Simulation summary

Within PBEsol ΔSCF on r2SCAN+rVV10 geometries, a Sn atom (in C4H12N2Sn; bonded to 2 N, and to 2 O of the surface) of the adsorbed product of the step O-H* + O-Sn(NMe2)3* → (O)2Sn(NMe2)2* + HNMe2 (earlier: Sn(NMe2)4 binds at O-H and loses NMe2 as HNMe2) on hydroxylated monoclinic HfO2(-111), with 2.3 terminal OH and 2.3 bridging OH per nm² (coverage 0.76 per nm²) (remark: its lab check passed, but had no case like this; its calibration, in a metal, may not carry over; the product may have lower forms) is found to have a Sn 3d5/2 binding energy (referenced to the vacuum level of the adsorbate-free surface, calibrated to one measured line) of 491.61 eV.